First-principles data

## Ca6As2I2ClBr3 [P-4m2]
DFT (PBEsol) results
mass per unit volume: 3.659 g/cm^3
avg. NN distance r_NN: 2.926 angstrom
lattice constant a: 5.891 angstrom
c: 12.02 angstrom
average nearest-neighbor distance around Cl (CN = 4): 2.947 angstrom
average nearest-neighbor distance around I (CN = 4): 3.028 angstrom

## monoclinic Hf3Si3N8 [Pm]
DFT (PBEsol) results
mass per unit volume: 6.533 g/cm^3
avg. NN distance r_NN: 1.819 angstrom
lattice constant a: 8.089 angstrom
lattice parameter b: 3.145 angstrom
c: 8.158 angstrom
conventional unit cell angle β: 116.3 °

## tetragonal LiAg [P4/mmm]
DFT (PBEsol) results
mass per unit volume: 6.357 g/cm^3
avg. NN distance r_NN: 2.691 angstrom
average nearest-neighbor distance around Li (CN = 12): 2.827 angstrom
average nearest-neighbor distance around Ag (CN = 12): 2.827 angstrom
expt.: LiAg (CsCl type, Pm-3m): density 5.99 g/cm³

## Mn4SbAs3 [P-6m2]
DFT (PBE) results
mass per unit volume: 6.891 g/cm^3
avg. NN distance r_NN: 2.556 angstrom
lattice constant a: 3.747 angstrom
c: 11.22 angstrom
average nearest-neighbor distance around Sb (CN = 6): 2.678 angstrom
average nearest-neighbor distance around As (CN = 6): 2.547 angstrom

## monoclinic Sb4PO4Cl [C2/m]
DFT (PBE) results
mass per unit volume: 5.725 g/cm^3
avg. NN distance r_NN: 2.278 angstrom
lattice constant a: 12.21 angstrom
lattice parameter b: 3.755 angstrom
c: 8.022 angstrom
conventional unit cell angle β: 103.2 °

## orthorhombic MnCoAlIn [Imma]
DFT (PBE) results
mass per unit volume: 7.360 g/cm^3
avg. NN distance r_NN: 2.667 angstrom
lattice constant a: 5.873 angstrom
lattice parameter b: 6.700 angstrom
c: 5.864 angstrom
average nearest-neighbor distance around Al (CN = 8): 2.667 angstrom

## cubic MgCdIn4O8 [F-43m]
DFT (PBEsol) results
mass per unit volume: 6.427 g/cm^3
avg. NN distance r_NN: 2.131 angstrom
lattice constant a: 9.079 angstrom
average nearest-neighbor distance around Cd (CN = 4): 2.162 angstrom
average nearest-neighbor distance around Mg (CN = 4): 2.070 angstrom

## orthorhombic Ca2Mg2OF6 [Pmmn]
DFT (PBEsol) results
mass per unit volume: 3.166 g/cm^3
avg. NN distance r_NN: 2.079 angstrom
lattice constant a: 7.020 angstrom
lattice parameter b: 7.441 angstrom
c: 5.197 angstrom
average nearest-neighbor distance around Mg (CN = 7): 2.190 angstrom

## monoclinic Cd2SnS3 [P2_1/m]
DFT (PBE) results
mass per unit volume: 5.495 g/cm^3
lattice constant a: 6.849 angstrom
lattice parameter b: 3.986 angstrom
c: 9.735 angstrom
conventional unit cell angle β: 90.01 °
average nearest-neighbor distance around Cd (CN = 6): 2.772 angstrom

## tetragonal AlInP2 [P-4m2]
DFT (r2SCAN) results
mass per unit volume: 3.694 g/cm^3
avg. NN distance r_NN: 2.424 angstrom
average nearest-neighbor distance around Al (CN = 4): 2.387 angstrom
average nearest-neighbor distance around In (CN = 4): 2.536 angstrom

## orthorhombic Nb3N5 [Cmcm]
DFT (PBEsol) results
mass per unit volume: 5.726 g/cm^3
avg. NN distance r_NN: 1.983 angstrom
lattice constant a: 3.866 angstrom
lattice parameter b: 10.23 angstrom
c: 10.23 angstrom
average nearest-neighbor distance around Nb (CN = 6): 2.081 angstrom

## monoclinic WTeSe [Pm]
r2SCAN+rVV10 results
mass per unit volume: 9.265 g/cm^3
avg. NN distance r_NN: 2.599 angstrom
lattice constant a: 5.920 angstrom
lattice parameter b: 3.422 angstrom
c: 13.82 angstrom
conventional unit cell angle β: 90.02 °

## cubic ruthenium diselenide
DFT (PBEsol) results
mass per unit volume: 8.303 g/cm^3
avg. NN distance r_NN: 2.460 angstrom
lattice constant a: 5.917 angstrom
average nearest-neighbor distance around Se (CN = 4): 2.466 angstrom
expt.: density 8.25 g/cm³ (pyrite), a = 5.93 Å (C2 (pyrite type), diffraction)

## VW3 [Fm-3m]
DFT (PBEsol) results
mass per unit volume: 16.66 g/cm^3
avg. NN distance r_NN: 2.692 angstrom
lattice constant a: 6.217 angstrom
average nearest-neighbor distance around V (CN = 8): 2.692 angstrom
average nearest-neighbor distance around W (CN = 8): 2.692 angstrom

## orthorhombic YScAl2N4 [Pmm2]
DFT (PBEsol) results
mass per unit volume: 4.746 g/cm^3
avg. NN distance r_NN: 2.099 angstrom
lattice constant a: 3.058 angstrom
lattice parameter b: 4.542 angstrom
c: 6.142 angstrom
average nearest-neighbor distance around Al (CN = 6): 2.137 angstrom

## Ga3B3As2N4 [Cm]
DFT (PBEsol) results
mass per unit volume: 5.577 g/cm^3
avg. NN distance r_NN: 1.766 angstrom
lattice constant a: 5.385 angstrom
lattice parameter b: 9.494 angstrom
c: 5.213 angstrom
conventional unit cell angle β: 90.80 °

## tetragonal MgZnO2 [P-4m2]
DFT (PBE) results
mass per unit volume: 4.117 g/cm^3
avg. NN distance r_NN: 1.991 angstrom
average nearest-neighbor distance around Zn (CN = 4): 2.011 angstrom
average nearest-neighbor distance around Mg (CN = 4): 1.985 angstrom

## cubic Pt3Au [Pm-3m]
DFT (PBE) results
mass per unit volume: 20.12 g/cm^3
avg. NN distance r_NN: 2.836 angstrom
lattice constant a: 4.011 angstrom
average nearest-neighbor distance around Au (CN = 12): 2.836 angstrom
average nearest-neighbor distance around Pt (CN = 12): 2.836 angstrom

## orthorhombic Y3Sb2As [Immm]
DFT (PBE) results
mass per unit volume: 5.760 g/cm^3
avg. NN distance r_NN: 2.994 angstrom
lattice constant a: 4.273 angstrom
lattice parameter b: 6.098 angstrom
c: 12.95 angstrom
average nearest-neighbor distance around Sb (CN = 6): 3.078 angstrom

## triclinic Pd3PtSe4S4 [P-1]
DFT (PBEsol) results
mass per unit volume: 6.424 g/cm^3
avg. NN distance r_NN: 2.280 angstrom
lattice constant a: 5.570 angstrom
lattice parameter b: 5.650 angstrom
c: 7.873 angstrom
average nearest-neighbor distance around Pd (CN = 4): 2.375 angstrom

## orthorhombic Pt6Li6Zn2SnGe [Fmm2]
DFT-LDA results
mass per unit volume: 11.43 g/cm^3
avg. NN distance r_NN: 2.571 angstrom
lattice constant a: 8.563 angstrom
lattice parameter b: 11.03 angstrom
c: 9.440 angstrom
average nearest-neighbor distance around Sn (CN = 12): 2.742 angstrom

## monoclinic Cd2In2AlGaO8 [C2/m]
DFT (PBE) results
mass per unit volume: 6.252 g/cm^3
avg. NN distance r_NN: 2.044 angstrom
lattice constant a: 10.90 angstrom
lattice parameter b: 6.466 angstrom
c: 6.195 angstrom
conventional unit cell angle β: 124.3 °

## monoclinic Ca2Ti2MnO8 [C2/m]
DFT (PBEsol) results
mass per unit volume: 3.883 g/cm^3
avg. NN distance r_NN: 1.954 angstrom
lattice constant a: 11.03 angstrom
lattice parameter b: 6.027 angstrom
c: 4.921 angstrom
conventional unit cell angle β: 110.2 °

## Cs3Rb3Au2Ge8 [Pmm2]
DFT (PBEsol) results
mass per unit volume: 5.012 g/cm^3
avg. NN distance r_NN: 2.914 angstrom
lattice constant a: 6.966 angstrom
lattice parameter b: 12.71 angstrom
c: 6.099 angstrom
average nearest-neighbor distance around Rb (CN = 12): 3.816 angstrom

## In4Ga2Al3Sb3As6 [Cm]
DFT (PBEsol) results
mass per unit volume: 5.088 g/cm^3
avg. NN distance r_NN: 2.542 angstrom
lattice constant a: 7.344 angstrom
lattice parameter b: 12.72 angstrom
c: 10.44 angstrom
conventional unit cell angle β: 90.06 °

## cubic Nb4CN3 [Pm-3m]
DFT (PBE) results
mass per unit volume: 8.103 g/cm^3
avg. NN distance r_NN: 2.217 angstrom
lattice constant a: 4.435 angstrom
average nearest-neighbor distance around C (CN = 6): 2.217 angstrom
average nearest-neighbor distance around N (CN = 6): 2.217 angstrom

## tetragonal FeCu3Co4Mn4Ni4 [I4mm]
DFT (PBE) results
mass per unit volume: 8.404 g/cm^3
avg. NN distance r_NN: 2.446 angstrom
lattice constant a: 5.766 angstrom
c: 11.14 angstrom
average nearest-neighbor distance around Fe (CN = 8): 2.442 angstrom
average nearest-neighbor distance around Cu (CN = 8): 2.491 angstrom

## tetragonal Cs4CaPbSn2Br12 [I4/mmm]
DFT (PBE) results
mass per unit volume: 4.001 g/cm^3
avg. NN distance r_NN: 3.170 angstrom
lattice constant a: 8.336 angstrom
c: 23.59 angstrom
average nearest-neighbor distance around Pb (CN = 6): 3.005 angstrom
average nearest-neighbor distance around Ca (CN = 6): 2.889 angstrom

## Mg2Hg2Se2TeS [Pm]
DFT (PBE) results
mass per unit volume: 5.440 g/cm^3
avg. NN distance r_NN: 2.606 angstrom
lattice constant a: 7.497 angstrom
lattice parameter b: 4.384 angstrom
c: 7.562 angstrom
conventional unit cell angle β: 109.5 °

## orthorhombic YIn3As2Br6 [Fmmm]
DFT (PBEsol) results
mass per unit volume: 4.961 g/cm^3
avg. NN distance r_NN: 2.719 angstrom
lattice constant a: 11.03 angstrom
lattice parameter b: 11.34 angstrom
c: 11.38 angstrom
average nearest-neighbor distance around Y (CN = 6): 2.823 angstrom

## orthorhombic BaCaTiRuO6 [Pmmm]
DFT-LDA results
mass per unit volume: 6.071 g/cm^3
avg. NN distance r_NN: 2.075 angstrom
lattice constant a: 3.807 angstrom
lattice parameter b: 5.463 angstrom
c: 5.555 angstrom
average nearest-neighbor distance around Ba (CN = 12): 2.765 angstrom

## tetragonal LaY3O4I4 [I4mm]
PBE+D3(BJ) results
mass per unit volume: 5.652 g/cm^3
avg. NN distance r_NN: 2.624 angstrom
lattice constant a: 5.615 angstrom
c: 18.22 angstrom
average nearest-neighbor distance around La (CN = 4): 2.375 angstrom
average nearest-neighbor distance around Y (CN = 4): 2.247 angstrom